At the r2SCAN+rVV10 level, the reaction O(surface) + F2(g) → 2 F(surface) + 1/2 O2(g) on initially bare amorphous Al2O3 slab with 7.2 O/nm² removed and 2 F added in place of each (A = 1.11 nm² per surface cell) (remark: not checked against measurements; a rebuilt layer, which a real surface needn't reach; one patch of a glass that a learned potential made; the slab may be too thin) shows a mean reaction energy (from zero up to this coverage) of -5.17 eV.

At the RPBE//r2SCAN+rVV10 level, the reaction O(surface) + Br2(g) → 2 Br(surface) + 1/2 O2(g) on reconstructed bare β-Ga2O3(010) after substitution of Br for O (5.1 O sites per nm², 2 Br per site) (A = 1.37 nm² per surface cell) (remark: not checked against measurements; a rebuilt layer, which a real surface needn't reach) shows a mean reaction energy (from zero up to this coverage) of 0.20 eV.

At the RPBE//r2SCAN+rVV10 level, the reaction OH(surface) + 1/2 Br2(g) → Br(surface) + 1/2 O2(g) + 1/2 H2(g) on hydroxylated monoclinic ZrO2(-111), with 4.5 bridging OH per nm², after replacing 0.8 OH per nm² by Br (A = 1.33 nm² per surface cell) (remark: not checked against measurements) shows a mean reaction energy (from zero up to this coverage) of 1.27 eV.

At the rev-vdW-DF2//r2SCAN+rVV10 level, the reaction H2O(g) → O(surface) + H2(g) on aluminum (110) surface, bare before adsorption, with 17.8 × 10¹⁴ O atoms/cm² adsorbed (A = 0.90 nm² per surface cell) (remark: r2SCAN+rVV10 missed its lab check; a rebuilt layer, which a real surface needn't reach) shows a mean reaction energy (from zero up to this coverage) of -2.44 eV.

At the rev-vdW-DF2//r2SCAN+rVV10 level, the reaction H(g) → H(surface) on 2D MoS2 (one monolayer thick) after uptake of 11.5 H atoms per nm² (A = 1.40 nm² per surface cell) (remark: not checked against measurements; a rebuilt layer, which a real surface needn't reach) shows a mean reaction energy (from zero up to this coverage) of -1.58 eV.

According to RPBE//r2SCAN+rVV10, the reaction O(surface) + 2 HF(g) → 2 F(surface) + H2O(g) on initially bare monoclinic HfO2(-111), after replacing 6.9 O per nm² by 2 F each (1.31 nm² cell) (remark: not checked against measurements) has a mean reaction energy (from zero up to this coverage) of -1.34 eV and a mean reaction energy (from 5.3 per nm² up to this coverage) of -1.10 eV.

At the r2SCAN+rVV10 level, the reaction H(g) → H(surface) on copper (100) surface, bare before adsorption, with 1.0 × 10¹⁴ H atoms/cm² adsorbed (A = 1.01 nm² per surface cell) (remark: this method missed its lab check) shows a mean reaction energy (from zero up to this coverage) of -2.62 eV.

At the HSE06//r2SCAN+rVV10 level, the reaction HF(g) → HF(surface, split or whole) on AlN(10-10), with one NH2 on each top Al and one H on each top N, after adsorbing 4.3 HF per nm² (A = 0.93 nm² per surface cell) (remark: not checked against measurements) shows a mean reaction energy (from zero up to this coverage) of -1.54 eV and a mean reaction energy (from 2.2 per nm² up to this coverage) of -1.40 eV.

According to rev-vdW-DF2//r2SCAN+rVV10, the reaction HF(g) → F(surface) + 1/2 H2(g) on molybdenum (110) surface, bare before adsorption, with 14.3 × 10¹⁴ F atoms/cm² adsorbed (A = 0.84 nm² per surface cell) (remark: r2SCAN+rVV10 missed its lab check) has a mean reaction energy (from zero up to this coverage) of -1.24 eV.

According to RPBE//r2SCAN+rVV10, the reaction 2 N(surface) + 3 H2O(g) → 3 O(surface) + 2 NH3(g) on Si3N4(10-10) (β phase, clean starting surface, 1.5 replacements nm⁻², each 2 N by 3 O) (A = 1.32 nm² per surface cell) (remark: not checked against measurements; a rebuilt layer, which a real surface needn't reach) has a mean reaction energy (from zero up to this coverage) of -6.72 eV and a mean reaction energy (from 0.8 per nm² up to this coverage) of -6.92 eV.

According to rev-vdW-DF2//r2SCAN+rVV10, the reaction 1/2 H2(g) → H(surface) on palladium (111) surface, bare before adsorption, with 7.6 × 10¹⁴ H atoms/cm² adsorbed (A = 0.79 nm² per surface cell) (remark: r2SCAN+rVV10 missed its lab check; its electronic state is in doubt; r2SCAN+rVV10's magnetism here may be an artefact) has a mean reaction energy (from zero up to this coverage) of -0.52 eV and a mean reaction energy (from 5.1 per nm² up to this coverage) of -0.48 eV.

According to rev-vdW-DF2//r2SCAN+rVV10, the reaction 1/2 F2(g) → F(surface) on F adsorbed on clean Si(100)-p(2×2) with tilted dimers, 16.9 atoms/nm² (A = 1.18 nm² per surface cell) (remark: r2SCAN+rVV10 missed its lab check on metals; a rebuilt layer, which a real surface needn't reach) has a mean reaction energy (from zero up to this coverage) of -4.24 eV and a mean reaction energy (from 13.5 per nm² up to this coverage) of -4.09 eV.

At the RPBE//r2SCAN+rVV10 level, the reaction HF(g) → HF(surface, split or whole) on rearranged surface-fluorinated rutile TiO2(110) slab (terminal F_t and bridging F_br) with HF adsorbed at an areal density of 7.0 nm⁻² (A = 1.15 nm² per surface cell) (remark: not checked against measurements; a rebuilt layer, which a real surface needn't reach; sensitive to the slab's thickness) shows a mean reaction energy (from zero up to this coverage) of -0.60 eV and a mean reaction energy (from 5.2 per nm² up to this coverage) of -0.54 eV.

At the RPBE//r2SCAN+rVV10 level, the reaction NH2(surface) + 1/2 Cl2(g) → Cl(surface) + 1/2 N2(g) + H2(g) on rearranged form of α-cristobalite SiO2(101) with NH2, after replacing 4.9 NH2 per nm² by Cl (A = 1.63 nm² per surface cell) (remark: not checked against measurements; the surface is metastable, as it has a lower form) shows a mean reaction energy (from zero up to this coverage) of -0.42 eV.

According to RPBE//r2SCAN+rVV10, the reaction 1/2 S2(g) → S(surface) on ruthenium (0001) surface, bare before adsorption, with 4.0 × 10¹⁴ S atoms/cm² adsorbed (A = 0.76 nm² per surface cell) (remark: r2SCAN+rVV10 missed its lab check) has a mean reaction energy (from zero up to this coverage) of -2.89 eV and a mean reaction energy (from 1.3 per nm² up to this coverage) of -2.88 eV.

At the r2SCAN+rVV10 level, the reaction H2O(g) → O(surface) + H2(g) on Si0.5Ge0.5(100)-(2×1), with one Cl on each dimer atom, after adsorbing 1.6 O per nm² (1.23 nm² cell) (remark: this method missed its lab check on metals; a rebuilt layer, which a real surface needn't reach; one random arrangement of the alloy) shows a mean reaction energy (from zero up to this coverage) of -1.26 eV.

At the r2SCAN+rVV10 level, the reaction OH(surface) + 1/2 Cl2(g) → Cl(surface) + 1/2 O2(g) + 1/2 H2(g) on hydroxylated rutile SnO2(110), with 4.7 terminal OH and 4.7 bridging OH per nm², after replacing 0.8 OH per nm² by Cl (A = 1.29 nm² per surface cell) (remark: not checked against measurements; sensitive to the slab's thickness) shows a mean reaction energy (from zero up to this coverage) of 1.14 eV.

According to r2SCAN+rVV10, the reaction HBr(g) → Br(surface) + 1/2 H2(g) on silver (100) surface, bare before adsorption, with 9.0 × 10¹⁴ Br atoms/cm² adsorbed (A = 1.33 nm² per surface cell) (remark: this method missed its lab check; a rebuilt layer, which a real surface needn't reach) has a mean reaction energy (from zero up to this coverage) of -1.07 eV.

At the HSE06//r2SCAN+rVV10 level, the reaction HCl(g) → HCl(surface, split or whole) on initially bare amorphous InGaZnO4, after adsorbing 7.7 HCl per nm² (1.16 nm² cell) (remark: not checked against measurements; a rebuilt layer, which a real surface needn't reach; one patch of a glass that a learned potential made) shows a mean reaction energy (from zero up to this coverage) of -1.51 eV and a mean reaction energy (from 6.0 per nm² up to this coverage) of -1.06 eV.

According to r2SCAN+rVV10, the reaction N(surface) + 3/2 Cl2(g) → 3 Cl(surface) + 1/2 N2(g) on initially bare (10-10) surface of GaN after replacing 2.0 N per nm² with 3 Cl each (A = 0.99 nm² per surface cell) (remark: not checked against measurements) has a mean reaction energy (from zero up to this coverage) of -6.26 eV.

At the rev-vdW-DF2//r2SCAN+rVV10 level, the reaction H(g) → H(surface) on tungsten (110) surface, bare before adsorption, with 21.2 × 10¹⁴ H atoms/cm² adsorbed (A = 0.85 nm² per surface cell) (remark: r2SCAN+rVV10 missed its lab check) shows a mean reaction energy (from zero up to this coverage) of -2.95 eV.

According to RPBE//r2SCAN+rVV10, the reaction 1/2 Cl2(g) → Cl(surface) on Cl/GaAs(110) with 3.0 Cl atoms nm⁻² adsorbed on the originally clean surface (A = 1.35 nm² per surface cell) (remark: r2SCAN+rVV10 missed its lab check on metals; a rebuilt layer, which a real surface needn't reach) has a mean reaction energy (from zero up to this coverage) of -1.46 eV and a mean reaction energy (from 1.5 per nm² up to this coverage) of -1.64 eV.

At the RPBE//r2SCAN+rVV10 level, the reaction O(g) → O(surface) on O/TiN(100) with 11.2 O atoms nm⁻² adsorbed on the originally clean surface (A = 0.71 nm² per surface cell) (remark: not checked against measurements; a rebuilt layer, which a real surface needn't reach; the slab may be too thin) shows a mean reaction energy (from zero up to this coverage) of -5.72 eV.

At the RPBE//r2SCAN+rVV10 level, the reaction HCl(g) → Cl(surface) + 1/2 H2(g) on initially bare Pt(110), after adsorbing 13.8 Cl per nm² (0.87 nm² cell) (remark: r2SCAN+rVV10 missed its lab check; a rebuilt layer, which a real surface needn't reach; its electronic state is in doubt; r2SCAN+rVV10's magnetism here may be an artefact) shows a mean reaction energy (from zero up to this coverage) of 0.09 eV.